First-principles data

[HSE06] monoclinic In2GaAs3 [C2/m], lattice fixed to that of In2GaSb3: density of states within about 0.4 eV of the Fermi level = 0.325 states/eV per atom
[LDA] monoclinic HfVSe3Te [Pm], spin-unpolarized: density of states within about 0.4 eV of the Fermi level = 0.707 states/eV per atom
[r2SCAN] orthorhombic FeCoNi6B4 [Amm2], P = 8 GPa: density of states within about 0.4 eV of the Fermi level = 0.638 states/eV per atom, spin polarisation near the Fermi level = -31.47 %, largest spin moment on one atom = 2.613 μB
[BEEF-vdW] monoclinic Sc4AgZn2Al [C2]: density of states within about 0.4 eV of the Fermi level = 0.851 states/eV per atom
[r2SCAN] hexagonal Sc3As2Se [P6_3/mmc]: density of states within about 0.4 eV of the Fermi level = 0.316 states/eV per atom
[LDA (VWN)] MnIn12 [Im-3], at 3 GPa: density of states within about 0.4 eV of the Fermi level = 0.521 states/eV per atom, spin polarisation near the Fermi level = -19.22 %, largest spin moment on one atom = 3.458 μB
[r2SCAN-L] Be8HfZr3 [Fmmm]: density of states within about 0.4 eV of the Fermi level = 0.641 states/eV per atom
[LDA (VWN)] orthorhombic Co5Al6 [Immm]: density of states within about 0.4 eV of the Fermi level = 0.466 states/eV per atom
[r2SCAN] trigonal Pb5Si10C [P3m1], lattice fixed to that of Sn5Si10C: density of states within about 0.4 eV of the Fermi level = 0.259 states/eV per atom
[HSE06] Cr4SbP7 [P1], at 5 GPa: density of states within about 0.4 eV of the Fermi level = 0.180 states/eV per atom
[BEEF-vdW] monoclinic Pd8Zn2Pb [C2/m]: density of states within about 0.4 eV of the Fermi level = 0.487 states/eV per atom
[HSE06] tetragonal Ba6Bi3N2 [I4/mmm] (remark: doubtful: it relaxed to a cell whose proportions differ from the given one's by over 8%): density of states within about 0.4 eV of the Fermi level = 0.599 states/eV per atom
[BEEF-vdW] Sc8FeCu2 [C2/m]: density of states within about 0.4 eV of the Fermi level = 0.858 states/eV per atom
[PBEsol] trigonal Ga5AlN3As3 [P3m1], -2.4% isotropic strain within the (0001) plane: density of states within about 0.4 eV of the Fermi level = 0.173 states/eV per atom, energy relative to the unstrained cell = 11.53 meV/atom, mean in-plane stress, positive in tension = -4.745 GPa
[BEEF-vdW] monoclinic MoWCoNi2Si4 [C2], P = 16 GPa: density of states within about 0.4 eV of the Fermi level = 0.503 states/eV per atom
[r2SCAN+rVV10] Co2NiPd2Al5 [P-1]: density of states within about 0.4 eV of the Fermi level = 0.525 states/eV per atom
[HSE06] hexagonal chromium titanium aluminum carbide (TiCr2AlC2) [P6_3/mmc], P = 20 GPa: density of states within about 0.4 eV of the Fermi level = 0.342 states/eV per atom, spin polarisation near the Fermi level = 20.48 %, largest spin moment on one atom = 1.631 μB
[PBEsol] tetragonal MnPd8 [I4/mmm], AFM, alternating (101) planes: density of states within about 0.4 eV of the Fermi level = 1.291 states/eV per atom, largest spin moment on one atom = 3.870 μB
[HSE12s] orthorhombic manganese tetraboride (MnB4) [Immm], parallel magnetic moments: density of states within about 0.4 eV of the Fermi level = 0.052 states/eV per atom, spin polarisation near the Fermi level = -12.01 %, largest spin moment on one atom = 0.875 μB
[rev-vdW-DF2] trigonal NbMo2O8 [P-3m1]: density of states within about 0.4 eV of the Fermi level = 0.285 states/eV per atom
[r2SCAN] cubic Fe2Al3Sn [Fd-3m]: density of states within about 0.4 eV of the Fermi level = 0.662 states/eV per atom
[r2SCAN] tetragonal YbFe2Ge2 [I4/mmm], spin-unpolarized (remark: doubtful): density of states within about 0.4 eV of the Fermi level = 2.975 states/eV per atom, energy relative to the ferromagnetic start = 519.4 meV per Fe atom
[LDA] NiAg8In5 [Amm2]: density of states within about 0.4 eV of the Fermi level = 0.345 states/eV per atom
[r2SCAN+D3(BJ)] orthorhombic V2TiWS8 [Pmm2]: density of states within about 0.4 eV of the Fermi level = 0.345 states/eV per atom, spin polarisation near the Fermi level = 26.23 %, shear modulus (Hill average) = 31.55 GPa, Young's modulus (Hill average) = 79.00 GPa, largest spin moment on one atom = 0.875 μB, Poisson's ratio (Hill average) = 0.252